Simulation summary

DFT (PBE) predicts that Ge2Sb2Se2Te3 (#8) (remark: doubtful: it includes the strain energy of another functional's geometry) has an energy of formation of -0.10 eV/atom.